At the r2SCAN meta-GGA level, an O atom (bonded to 2 In and 1 Ga; 3.63 Å from the defect) at an O vacancy holding two H (charge +2; as one H on metal and a hydroxyl; the missing O was bonded to 2 Ga and 1 Zn; nearest metals Ga at 2.0 Å, Zn at 2.1 Å, Ga at 2.5 Å, Ga at 3.1 Å and In at 3.4 Å) in InGaZnO₄ in the amorphous phase (remark: such values missed their lab check; a learned potential made the glass) shows a ¹⁷O C_Q of 5.56 MHz and an EFG asymmetry parameter η of 0.24.
According to r2SCAN meta-GGA, an O atom (bonded to 4 In; 3.20 Å from the defect) at an O vacancy holding one H (charge +1; as H on metal; the missing O was bonded to 3 In and 1 Ga; nearest metals In at 2.1 Å, In at 2.4 Å, In at 2.5 Å, Ga at 3.2 Å and Ga at 3.4 Å) in amorphous indium gallium oxide with an atomic In:Ga ratio of 3:1 (remark: such values missed their lab check; a learned potential made the glass; includes a lasting rearrangement of the glass) has a ¹⁷O C_Q of -2.53 MHz and an EFG asymmetry parameter η of 0.45.
According to r2SCAN with semicore states, an O atom (bonded to 1 Ga and 3 Zn at 1.87 to 2.04 Å) in a-InGaZnO (In:Ga:Zn = 1:1:4) (defect-free, quenched sample 3) (remark: such values missed their lab check; a learned potential made the glass) has a ¹⁷O C_Q of 2.44 MHz.
At the r2SCAN meta-GGA level, an O atom (bonded to 3 In; 3.20 Å from the defect) at an O vacancy holding one H (charge +1; as H on metal; the missing O was bonded to 3 In and 1 Zn; nearest metals In at 2.0 Å, Zn at 2.5 Å, In at 2.6 Å, In at 2.8 Å and In at 3.0 Å) in amorphous indium zinc oxide with an atomic In:Zn ratio of 5:1 (remark: such values missed their lab check; a learned potential made the glass) shows a ¹⁷O C_Q of 5.04 MHz and an EFG asymmetry parameter η of 0.51.
According to r2SCAN meta-GGA, an O atom (bonded to 1 In and 3 Ga; 3.33 Å from the defect) at interstitial H (charge -1; as a hydroxyl; nearest metals Zn at 2.4 Å, Zn at 2.5 Å, Ga at 2.5 Å, Zn at 2.8 Å and In at 3.1 Å) in amorphous In-Ga-Zn oxide (In:Ga:Zn = 1:3:2) (remark: such values missed their lab check; a learned potential made the glass; metals trap two of the electrons, and in HSE06 such forms are almost never as stable as charge +1; includes a lasting rearrangement of the glass; the sign means little, as η is near 1) has a ¹⁷O C_Q of 2.70 MHz and an EFG asymmetry parameter η of 0.93.
According to LAK on r2SCAN geometries, an O atom (bonded to 3 In and 1 Zn; 2.99 Å from the defect) at an O vacancy holding one H (charge -1; as H on metal; the missing O was bonded to 2 In and 1 Ga; nearest metals In at 2.0 Å, In at 2.3 Å, Ga at 2.4 Å, Ga at 3.0 Å and Zn at 3.5 Å) in a-InGaZnO (In:Ga:Zn = 3:1:2) (remark: such values missed their lab check; a learned potential made the glass; metals trap two of the electrons, and in HSE06 such forms are almost never as stable as charge +1) has a ¹⁷O C_Q of 3.73 MHz.
At the r2SCAN with semicore states level, an O atom (bonded to 3 In at 2.05 to 2.13 Å) in amorphous In-Ga-Zn oxide (In:Ga:Zn = 2:1:1) (defect-free, quenched sample 6) (remark: such values missed their lab check; a learned potential made the glass) shows a ¹⁷O C_Q of 4.53 MHz.
According to LAK on r2SCAN geometries, an O atom (bonded to 1 In and 2 Ga at 1.84 to 2.10 Å) (the higher in coupling of 2 such) in amorphous indium gallium oxide with an atomic In:Ga ratio of 1:5 (defect-free, quenched sample 2) (remark: such values missed their lab check; a learned potential made the glass) has a ¹⁷O C_Q of 5.01 MHz.